Computed values

| Compound | System | Method | E_strain [meV/atom] | Axial stress under uniaxial loading (tensile positive) [GPa] |
|---|---|---|---|---|
| 2H-Ge | +2.4% [11-20] uniaxial strain | r2SCAN | 5.278 | 3.113 |